First-principles data

1. monoclinic HfO2 (#14), (Zr_Hf–La_Hf) defect complex, charge +1, spin 1, about C1 symmetry, nucleus: O with 2 Hf at 2.05 to 2.11 Å, 1 O at 2.10 Å and 1 La at 2.34 Å, 3.36 Å from the atom with the most spin: r2SCAN on HSE06 geometries ¹⁷O quadrupole coupling constant -7.37 MHz, Voronoi spin population of the atom 0.462 electrons
2. MgO, Zr_Mg, charge 0, spin 1, about D4h symmetry, nucleus: O with 6 Mg at 2.10 to 2.11 Å, 3.64 Å from the atom with the most spin, mean of 8 alike: r2SCAN on HSE06 geometries ¹⁷O quadrupole coupling constant 0.04 MHz, Voronoi spin population of the atom 0.003 electrons
3. α-quartz SiO2 (P3221), Zr on Si's site next to interstitial Cu, charge 0, spin 1/2, about C1 symmetry, nucleus: O with 2 Si at 1.63 to 1.64 Å and 1 Cu at 2.19 Å, 2.19 Å from the atom with the most spin: r2SCAN on HSE06 geometries (remark: this charge is never the stable one) ¹⁷O quadrupole coupling constant -4.88 MHz, Voronoi spin population of the atom 0.021 electrons
4. α-Al2O3 (R-3c), F on O's site next to Zr on Al's site, charge +1, spin 1/2, about C1 symmetry, nucleus: O with 3 Al at 1.83 to 1.99 Å and 1 Zr at 2.16 Å, 2.16 Å from the atom with the most spin: r2SCAN on HSE06 geometries ¹⁷O quadrupole coupling constant 2.54 MHz, Voronoi spin population of the atom 0.054 electrons